Computed values

Formula; Space group; Method; Remark; Heat of formation [eV per atom]; expt.
SnHfCa₂O₆; Amm2, orthorhombic; LAK; doubtful: it includes the strain energy of another functional's geometry; -3.05; -
InCu₂Ag; F4̄3m, cubic; r²SCAN; -; 0.08; -
V₂Sr₄O₉; P6₃/m, hexagonal; PBE+U; -; -2.96; -
W2MoTaS8; P-6m2; PET-OMat-S (machine-learned potential); doubtful: it includes the strain energy of another functional's geometry; -0.86; -
CSi₅; I4̄m2, tetragonal; PET-OMat-S (machine-learned potential); -; 0.21; -
GeSiCSn; R3m, rhombohedral; rev-vdW-DF2; -; 0.43; -
GaIn₄Sb₅; I4̄m2, tetragonal; PET-OMAD-S (machine-learned potential); -; -0.08; -
CuGa2O4; Fd-3m; revPBE; "not the ground state; doubtful: it includes the strain energy of another functional's geometry"; -1.29; formation enthalpy -1228 kJ/mol (298 K)
AlInSe₃; R3̄c, rhombohedral; GGA-PBE; -; -0.51; -
GaInP₂; P3m1, trigonal; r²SCAN; -; -0.40; -
VOF (vanadium(III) oxyfluoride); P2₁, monoclinic; PBE+U; -; -2.85; -
Ta₂ZrC₂Si; P3̄m1, trigonal; GGA-PBEsol; -; -0.62; -
Ti₂PbSrO₆; P4/mmm, tetragonal; PW91; -; -2.89; -
Au2CuSn3; P63/mcm; GGA-PBE; -; -0.07; -
GaIn₃TeSe₃; Pm, monoclinic; PBE+D3(BJ); -; -0.42; -
Ga₄SbP₃; P4̄3m, cubic; revPBE+D3; -; -0.34; -
Ge₂Al₂O₅; P3̄m1, trigonal; MACE-MPA-0 (machine-learned potential); doubtful: it includes the strain energy of another functional's geometry; -1.91; -
Al₄InSb₅; R3m, rhombohedral; revTPSS; doubtful: it includes the strain energy of another functional's geometry; -0.07; -
InAuI₄; P3̄m1, trigonal; DFT-LDA; -; -0.51; -
W₂Zr₂C₃; R3m, rhombohedral; DFT-LDA; doubtful: it includes the strain energy of another functional's geometry; -0.49; -
Sn₂NiCu₃Au₂; Pm, monoclinic; MACE-MPA-0 (machine-learned potential); -; -0.04; -
ZrAu₂CaSe₄; I4̄m2, tetragonal; GGA-PBE; -; -0.78; -
Hf₄Sc₂LiNaO₁₂; Pm, monoclinic; GGA-PBEsol; -; -3.36; -
MoTaN₂; Imm2, orthorhombic; AM05; doubtful: it includes the strain energy of another functional's geometry; -0.86; -
Ge₃Si₅C₅Sn₃; P3m1, trigonal; rev-vdW-DF2; -; 0.40; -
WN (tungsten mononitride); P6₃mc, hexagonal; DFT-LDA; doubtful: it includes the strain energy of another functional's geometry; -0.44; WN (phase not stated): formation enthalpy -24 kJ/mol
AlIn₅N₆; P31m, trigonal; r2SCAN+D3(BJ)-ATM; -; -0.37; -
InB3N3Sb; Pmm2; vdW-DF-C09; -; -0.22; -
Mn3Ga; Pm-3n; WC; "not the ground state; doubtful: it includes the strain energy of another functional's geometry"; 0.00; -
ZnHgO₂; P3m1, trigonal; r²SCAN; -; -0.88; -
Co₃Cr₃B; Fd3̄m, cubic; GGA-PBE; -; 0.10; -
CdNaAsO₄; Pnma, orthorhombic; GGA-PBE; -; -1.46; -